gallium(III) phosphide, substitutional tantalum on the gallium site (TaGa), total spin moment of 2 μB in the 0 charge state and 1 μB in the -1 charge state by DFT-r2SCAN (remark: the spin is unsure; such values missed their lab check) → free-to-bound emission linewidth at 0 K (hole capture in charge state -1) 0.11 eV
amorphous In-Zn-O with In:Zn = 1:1, O atom (bonded to 2 In and 2 Zn; 3.60 Å from the defect) at an O vacancy (charge 0; the missing O was bonded to 1 In and 2 Zn; nearest metals Zn at 1.7 Å, In at 1.8 Å, Zn at 2.3 Å, Zn at 3.4 Å and Zn at 3.5 Å) by LAK on r²SCAN geometries (remark: such values missed their lab check; a learned potential made the glass; the structure isn't a minimum in HSE06) → nuclear quadrupole coupling constant C_Q of ¹⁷O -1.64 MHz
the reaction CH3OH* → CH3O* + H* on Ru(10-15) precovered with 2.2 tmm per nm², 1.35 nm² cell, tmm: trimethylenemethane by RPBE//rev-vdW-DF2 (remark: not checked against measurements; the layer rearranges into a lower form than its reference; the layer has a lower arrangement that the search missed; the search may have missed a lower arrangement of the layer) → ΔE of reaction with adsorbates at infinite separation -0.78 eV
near-interface V_O–F defect in the o-HfO2(100)/a-SiO2 stack, within orthorhombic-phase HfO2 at a distance of 0.7 Å from interface 1 by HISS (remark: one site in one model; the same calculation in HSE06 missed its lab check) → trap level Et(+1/-1) referenced to EV of orthorhombic HfO2 6.54 eV
ordered Ga0.25Al0.75P (#215), substitutional ruthenium on the gallium site (RuGa), alloy with an ordered atomic arrangement by DD-RSH-CAM (remark: less sure for a partly filled d or f shell; a charge may not be stable) → (-1/-2) charge transition level above the VBM 2.19 eV, (-1/-2) charge transition level below the CBM 0.27 eV
Al3Ir (#194), free-standing 0.77 nm thick (0001) film, atomic layers: 6, termination: Al on both faces, as-cut spacing to next Al/Ir layer: 1.32 Å by DFT-r2SCAN (remark: magnetic here, unlike the bulk, perhaps spuriously; another spin state competes) → maximum magnetic moment per atomic site 0.10 μ_B, minimum local magnetic moment (negative if antiparallel to the largest) -0.10 μ_B, Σμ_i over all atoms in the 8-atom cell 0.00 μ_B
protonolysis reaction WCl5(g) + PH3(g) → W(PH2)Cl4(g) + HCl(g) by PW6B95-D3(BJ)//ωB97X-D3(BJ) (remark: the same calculation in ωB97M-V missed its lab check on transition metals' reaction enthalpies; strong spin-orbit coupling is left out) → H(products) − H(reactants) at 298 K 30.6 kJ/mol
ordered PbZr0.5Ti0.5O3 (#160), substitutional cobalt on the zirconium site (CoZr) by r²SCAN with HSE06 band edges (remark: this method missed its lab check on levels) → zero-phonon transition energy for electron capture by the q = 0 defect 2.93 eV, reorganisation energy λ for electron capture by a centre of charge 0 0.61 eV, ⟨ħω⟩ (e⁻ capture, initial q = 0) 64 meV, lower-bound estimate of the Huang–Rhys parameter S for electron trapping in charge state 0 9.4, classical barrier for nonradiative electron capture in the 0 charge state 2.23 eV, 300 K emission peak width (FWHM) for capture of a CBM electron by the 0 charge state 0.51 eV